| Compound | Theory | Remark | Activation barrier from the separately adsorbed reactants [eV] |
|---|---|---|---|
| reaction MoCp2* + O* → Mo(cyclo[CCHCHCHCH])(Cp)* + OH* on Mo(110) | optB88-vdW//rev-vdW-DF2 | the same calculation in rev-vdW-DF2 missed its lab check | 1.54 |
| the reaction BCl* + H* → HCl* + B* on Ru(0001) | RPBE//rev-vdW-DF2 | only an estimate, as no saddle converged | 1.95 |